Computed values

harmonic transition-state theory on r2SCAN+rVV10//rev-vdW-DF2 gives CHCC(ads) → CHC(ads) + C(ads) on Mo(111) (remark: the same calculation in rev-vdW-DF2 missed its lab check on barriers) a log10 of the forward rate constant in s⁻¹ at 200 °C of 0.1, a log10 of the forward rate constant in s⁻¹ at 300 °C of 2.3, a log10 of the forward rate constant in s⁻¹ at 400 °C of 3.9 and a log10(k_rev/s⁻¹) at 300 °C, per site at unit coverages of 0.2.
harmonic transition-state theory on r2SCAN+rVV10//rev-vdW-DF2 predicts that the reaction Ru(C6H6)(chd)* + O* → Ru(C6H6)* + cyclo[CH(O)CH2CH2CHCHCH]* on Ru(10-15) (chd: 1,3-cyclohexadiene) (remark: the same calculation in rev-vdW-DF2 missed its lab check on barriers; only an estimate, as no saddle converged) has a log₁₀(k_1/s⁻¹), forward step, per site with θ = 1 for each adsorbed reactant, T = 200 °C of -9.8, a log₁₀(k_1/s⁻¹), forward step, per site with θ = 1 for each adsorbed reactant, T = 300 °C of -5.6, a log₁₀(k_1/s⁻¹), forward step, per site with θ = 1 for each adsorbed reactant, T = 400 °C of -2.7 and a log10(k_rev/s⁻¹) at 300 °C, per site at unit coverages of -11.1.